UBi2 (P4/nmm), (001) surface, 8.8 Å film; PET-OMat-S (machine-learned potential) (remark: not the ground state); surface energy per unit area: 0.43 J m⁻²
Ga3Al2P3Sb2 (R3m); r2SCAN+SOC; near-Fermi-level density of states (DOS, window half-width ≈ 0.2 eV): 0.013 states/eV per atom
(100)-oriented Pt2AgGa2 surface (P4/mbm), 11.1 Å film; HSE06; near-Fermi-level density of states (DOS, window half-width ≈ 0.2 eV): 0.258 states/eV per atom
TaIrGe (F-43m); LDA; theoretical minimum vertical band gap: 1.769 eV
RbKSb2S4 (C2); AM05 (remark: doubtful: it includes the strain energy of another functional's geometry); formation enthalpy: -0.76 eV/atom
Rh2ZnB (P2_1/m); SG4; near-Fermi-level density of states (DOS, window half-width ≈ 0.4 eV): 0.387 states/eV per atom
CoFe (Pm-3m), (110) surface, 5.9 Å film; PBEsol; work function φ: 4.99 eV
(110)-oriented FeCo5 surface (P4/mmm), 6.9 Å film; rev-vdW-DF2; work function φ: 4.88 eV
Sr2CdO3 (P-3m1); HSE06; formation enthalpy: -2.17 eV/atom
Ti4MoAl3 (Cm), neutral V_{Ti} (next to 2 Al, 2 Mo and 8 Ti), 32-atom cell, from the pure elements; LDA (remark: doubtful: it includes the strain energy of another functional's geometry); formation enthalpy: 2.86 eV
orthorhombic LaInO3 (Pnma); HSE06+BSE; index of refraction n at a wavelength of 589 nm accounting for electron-hole attraction: 2.178
Ga4Se3S (Pmc2_1), As_{Se} (site 3 of 3), 1 in 12; HSE06+D3(BJ); theoretical largest Eg near the Fermi energy: 1.433 eV; theoretical electronic gap between occupied and empty levels: 0.000 eV